Computed values

crystal & space group & theory & CIE L* & CIELAB red-green coordinate a* & colour coordinate b* & CIELAB chroma C* \\
\hline
MgNi$_2$RhB (magnesium nickel rhodium boride) & P4/mmm & DFT-r2SCAN & 82 & 1 & 8 & 8 \\
Pd-Pt-Ag compound Pd$_3$Pt$_3$Ag$_2$ & C2/m & DFT-r2SCAN & 86 & 1 & 4 & 4 \\
IrTe2 & P-3m1 & r2SCAN+rVV10 & 72 & 1 & -6 & 6 \\
Ca-Pd-Zn compound CaPd$_2$Zn$_3$ & P6/mmm & DFT-r2SCAN & 87 & -2 & 19 & 19 \\
Sc-Ni-Sn compound Sc$_2$Ni$_9$Sn & P4/mmm & DFT-r2SCAN & 83 & -2 & 8 & 8 \\
Sr-La-Mg-Ni compound SrLaMg$_2$Ni & P4/mmm & DFT-r2SCAN & 75 & 1 & 0.00 & 2 \\
Sr2CoO4 & I4/mmm & r2SCAN+U & 66 & -13 & 13 & 19 \\
MoTe$_2$ (molybdenum ditelluride) & Pmn2$_1$ & r2SCAN+rVV10 & 71 & -1 & -3 & 3 \\
Y-Cu-Zn compound Y$_3$Cu$_2$Zn$_7$ & R$\bar{3}$m & DFT-r2SCAN & 80 & 3 & 26 & 26 \\
Mg$_2$NiPdAs$_2$ (magnesium nickel palladium arsenide) & Ibam & DFT-r2SCAN & 61 & -5 & -10 & 11 \\
SrPtSi (strontium platinum silicide) & P2$_1$3 & DFT-r2SCAN & 75 & 3 & -2 & 3 \\
ordered Hf$_{0.2}$Zr$_{0.8}$ & Imma & DFT-r2SCAN & 80 & 1 & 1 & 2 \\
Y$_2$FeAlC (yttrium iron aluminum carbide) & P4/mmm & DFT-r2SCAN & 79 & -4 & 4 & 5 \\
BaTiRuP$_2$ (barium titanium ruthenium phosphide) & I$\bar{4}$m2 & DFT-r2SCAN & 69 & 5 & 3 & 6 \\
Y-Zr-Rh compound YZr$_2$Rh & Immm & DFT-r2SCAN & 80 & 1 & 4 & 4 \\
Sc-Ag-Ga compound ScAg$_2$Ga & F$\bar{4}$3m & DFT-r2SCAN & 74 & -3 & 10 & 11 \\
Sc-Pd-In compound Sc$_2$Pd$_2$In & P4/mbm & DFT-r2SCAN & 78 & 0.00 & 4 & 4 \\
Ti-Co-Ag compound Ti$_3$Co$_2$Ag & P4/mmm & DFT-r2SCAN & 73 & 5 & -6 & 8 \\
Ba2Pd6BiTe & C2/m & r2SCAN+rVV10 & 76 & -2 & 2 & 3 \\
YCrB4 & Pbam & DFT-r2SCAN & 75 & 0.00 & 2 & 2 \\
ordered Ba$_{0.5}$Ca$_{0.5}$PdAs & P$\bar{3}$m1 & DFT-r2SCAN & 67 & 11 & -3 & 11 \\
CsPb(CO3)2 & C2/c & DFT-r2SCAN & 40 & -8 & 7 & 11 \\
HfZr$_2$P (hafnium zirconium phosphide) & Cmcm & DFT-r2SCAN & 78 & 0.00 & 4 & 4 \\
Y-Au-Ga compound Y$_2$AuGa$_3$ & Fmmm & DFT-r2SCAN & 75 & 5 & 4 & 7 \\